Simulation summary

[RPBE-D3(0) on r2SCAN+rVV10 geometries] individual C atom on a defect-free, free-standing trigonal prismatic (1H) WS₂ monolayer (remark: r2SCAN+rVV10 missed the one such barrier measured; the top is a crossing of two spin states, not a saddle; partly strain, at r2SCAN+rVV10's lattice constant): ΔE from the free atom to the saddle point for through-sheet diffusion = -1.00 eV
[HISS] V_O defect in amorphous Sn-Zn oxide, Sn/Zn = 1/1, mean over sites (remark: a learned potential made the glass; leaves out levels buried in the valence band, so may be too shallow; some of its traps are shallow in r2SCAN, and may ionise in a larger cell): E_d − E_C (filled KS defect level), q = 0 = -1.83 eV